Crystal, Space group, Case, Functional, Remark, Energy of substitution [eV]
CaMgF4, P4/mmm, "Sc substituting for Ca, 1 in 4", r2SCAN meta-GGA, -, 1.81
orthorhombic CdZnAs₄, "F222, No. 22", "point defect P_As, 1 out of 16", SevenNet-l3i5 (machine-learned potential), -, -0.02
rhombohedral MgSnSb₂, "R3m, No. 160", "point defect In_Sn, 1 out of 7", DFT (PBEsol), -, -0.01
rhombohedral Ga₆As₅Sb, "R3, No. 146", "point defect Ge_Ga (site 3 of 4), 1 out of 12", r²SCAN+D3(BJ), doubtful: it includes the strain energy of another functional's geometry, 1.57
β-Si₃N₄, -, "point defect S_N (site 2 of 2), 1 out of 16", DFT (PBEsol), -, 5.19
orthorhombic Ta₂O₅, "Cmmm, No. 65", "point defect N_O (site 3 of 3), 1 out of 20", DFT-LDA, -, 4.89
hP12-WB₂, "P6₃/mmc, No. 194", "point defect P_B (site 1 of 3), 1 out of 32", DFT (PBEsol), -, 1.35
ReSi, P213, "Cd substituting for Re, 1 in 16", PET-OMat-S (machine-learned potential), -, 2.31
HfSn3S2Se6, P3m1, "As substituting for Se (site 3 of 6), 1 in 18", vdW-DF-C09, doubtful: it includes the strain energy of another functional's geometry, 2.00
trigonal WMo₃N₄, "P3̄m1, No. 164", "point defect C_N (next to 6 Mo), 1 out of 16", WC, doubtful: it includes the strain energy of another functional's geometry, 0.87
trigonal MgZn₂S₃, "P3m1, No. 156", "point defect Sn_Zn (site 1 of 2), +1% biaxial strain in the (0001) plane (cubic {111}), 1 in 8 substituted", DFT-LDA, -, 2.03
WSe₂, -, "point defect Mo_W in a sheet, 1 out of 12", SevenNet-l3i5 (machine-learned potential), -, -0.35
orthorhombic HfSnO₄, "Cmmm, No. 65", "point defect Bi_Sn, biaxial ε_∥ = +1.6% on (100) ≡ {110}_tet, doping level 1/4", r2SCAN meta-GGA, doubtful: it includes the strain energy of another functional's geometry, 2.71
Ti2SSe3, P3m1, "W substituting for Ti (next to 6 Se), 1 in 8", PBE+D3(BJ), -, 1.84
rutile ZnF₂, "P4₂/mnm, No. 136", "point defect Au_Zn, 1 out of 8", MACE-MPA-0+D3(BJ) (machine-learned potential), doubtful, 5.34
trigonal Cu₂Al₃, "P3̄m1, No. 164", "point defect Hg_Al (11-fold site), doped at 1 in 27, biaxially strained by +1.6% in the (0001) plane", DFT-LDA, doubtful: it includes the strain energy of another functional's geometry, 0.10